r2SCAN+U gives Cr4(P4O13)(PO4)(P2O7) (P-1, No. 2) a 3d-projected local density of states at the Fermi level per eV per chromium atom of 0.60, a 3p-projected local density of states at the Fermi level per eV per phosphorus atom of 0.004 and a 2p-projected local density of states at the Fermi level per eV per oxygen atom of 0.13.
r2SCAN meta-GGA gives U2Tc3Si5 (P4/mnc, No. 128) a 6d-projected local density of states at the Fermi level per eV per uranium atom of 0.32, a 5f-projected local density of states at the Fermi level per eV per uranium atom of 1.54, a 4d-projected local density of states at the Fermi level per eV per technetium atom of 0.78 and a 3p-projected local density of states at the Fermi level per eV per silicon atom of 0.11.